Simulation summary

[r²SCAN+rVV10] GeGa4STe6 (space group P-3m1): near-Fermi-level density of states (DOS, window half-width ≈ 0.4 eV) = 0.355 states/eV per atom
[GFN1-xTB (tight binding)] Ti2NbMoS8 (space group Pmm2), uniaxial ε_[100] = +2%, ε_⊥ = 0 (remark: doubtful: it relaxed to a cell whose proportions differ from the given one's by over 8%): near-Fermi-level density of states (DOS, window half-width ≈ 0.4 eV) = 0.875 states/eV per atom, uniaxial tensile stress (negative in compression) = 4.950 GPa
[hybrid DFT (HSE06)] HfPdFeGa (space group I-4m2), +3.6% shear strain between [001] and [110]: near-Fermi-level density of states (DOS, window half-width ≈ 0.4 eV) = 0.250 states/eV per atom, highest spin moment of any atom = 2.763 μ_B
[DFT-PBEsol] Sc3IrRhGa (space group I4/mmm): near-Fermi-level density of states (DOS, window half-width ≈ 0.4 eV) = 0.463 states/eV per atom
[DFT-PBEsol] Zr2MnIr2CuAl2 (space group P-4m2), P-4m2 order with 33% unlike pairs: near-Fermi-level density of states (DOS, window half-width ≈ 0.4 eV) = 0.603 states/eV per atom, total energy with respect to the P-4m2 configuration with 100% unlike-atom pairs = 94.47 meV per atom
[TM] SrMg2Co4Si4 (space group I-42m), 5 GPa: near-Fermi-level density of states (DOS, window half-width ≈ 0.4 eV) = 0.506 states/eV per atom
[DFT (r2SCAN)] LaZnAlGaPb (space group P4mm), in the LaZnAlGaGe lattice: near-Fermi-level density of states (DOS, window half-width ≈ 0.4 eV) = 0.417 states/eV per atom
[WC] Ni2Co3RuSi4 (space group C2/m): near-Fermi-level density of states (DOS, window half-width ≈ 0.4 eV) = 0.634 states/eV per atom
[hybrid DFT (HSE06)] Co6NiGe4 (space group P3m1): near-Fermi-level density of states (DOS, window half-width ≈ 0.4 eV) = 0.284 states/eV per atom, DOS spin polarization near E_F = -15.89 %, highest spin moment of any atom = 1.922 μ_B
[BEEF-vdW] W2Au10Zn3Pd (space group Amm2), -1% biaxial strain in the (001) plane: near-Fermi-level density of states (DOS, window half-width ≈ 0.4 eV) = 0.498 states/eV per atom
[mBEEF] NbW3Se6Te2 (space group P-6m2): near-Fermi-level density of states (DOS, window half-width ≈ 0.4 eV) = 0.246 states/eV per atom
[DFT-PBEsol] MnRu2As (space group P4/mmm), ++− spin pattern: near-Fermi-level density of states (DOS, window half-width ≈ 0.4 eV) = 0.720 states/eV per atom, DOS spin polarization near E_F = 9.18 %, highest spin moment of any atom = 3.221 μ_B
[SCAN+rVV10] Hf3TiC2Se2 (space group P-3m1), in the Hf3TiC2S2 lattice: near-Fermi-level density of states (DOS, window half-width ≈ 0.4 eV) = 0.196 states/eV per atom
[DFT (LDA)] CrZn12 (space group Im-3) (remark: not the ground state): near-Fermi-level density of states (DOS, window half-width ≈ 0.4 eV) = 0.423 states/eV per atom, DOS spin polarization near E_F = -2.29 %, highest spin moment of any atom = 2.183 μ_B
[vdW-DF2] Hf2Si5C4Ge3 (space group R3m), 1 GPa: near-Fermi-level density of states (DOS, window half-width ≈ 0.4 eV) = 0.278 states/eV per atom
[SOGGA] Cr2GaN (space group R3m), no spin: near-Fermi-level density of states (DOS, window half-width ≈ 0.4 eV) = 1.050 states/eV per atom, energy relative to the FM-initialized state = 2.41 meV per Cr atom
[DFT (r2SCAN)] VMnFeGa (space group P4222) (remark: doubtful: the cell isn't fully relaxed): near-Fermi-level density of states (DOS, window half-width ≈ 0.4 eV) = 0.718 states/eV per atom, DOS spin polarization near E_F = -25.55 %, highest spin moment of any atom = 3.339 μ_B, energy relative to the F-43m ordering = 16.69 meV per atom
[HSEsol] Ta2SnSi3C6 (space group P1), on the lattice of Ge2SnSi3C6: near-Fermi-level density of states (DOS, window half-width ≈ 0.4 eV) = 0.172 states/eV per atom
[vdW-DF-cx] La4GeAsSe2 (space group Imma), Imma atomic arrangement with 46% mixed pairs: near-Fermi-level density of states (DOS, window half-width ≈ 0.4 eV) = 0.329 states/eV per atom
[MS1] LaY5Sb6 (space group C2/m), +4.5% shear deformation between [100] and [010]: near-Fermi-level density of states (DOS, window half-width ≈ 0.4 eV) = 0.146 states/eV per atom
[DFT-PBEsol] Cr4HfSe8 (space group P-3m1): near-Fermi-level density of states (DOS, window half-width ≈ 0.4 eV) = 0.421 states/eV per atom, DOS spin polarization near E_F = 56.99 %, highest spin moment of any atom = 2.620 μ_B
[r²SCAN-L] MnPd8 (space group I4/mmm), spins ferromagnetic: near-Fermi-level density of states (DOS, window half-width ≈ 0.4 eV) = 1.176 states/eV per atom, DOS spin polarization near E_F = 4.46 %, highest spin moment of any atom = 4.002 μ_B
[DFT (r2SCAN)] MgNi8 (space group I4/mmm), AFM, alternating (001) planes: near-Fermi-level density of states (DOS, window half-width ≈ 0.4 eV) = 1.513 states/eV per atom, highest spin moment of any atom = 0.475 μ_B
[rev-vdW-DF2] Hf3Te2Se (space group C2/m): near-Fermi-level density of states (DOS, window half-width ≈ 0.4 eV) = 0.567 states/eV per atom